Computed values

tetragonal cesium tin triiodide was studied in r²SCAN+rVV10 (remark: has imaginary modes; without LO-TO splitting), where its highest phonon wavenumber at q = 0 (without LO–TO splitting) equals 117 cm^-1.